First-principles data

DFT-LDA predicts that RbLaF₄ (space group R-3m, no. 166) (+0.8% biaxial strain in the (0001) plane) has a calculated lowest direct band-gap energy E_dir of 6.598 eV.
Experiment gives Sb2Se3 (Pnma) a smallest direct gap of 1.17 eV (orthorhombic, 298 K). PBEsol+D3 predicts that Sb₂Se₃ (space group Pnma, no. 62) has a calculated lowest direct band-gap energy E_dir of 0.832 eV.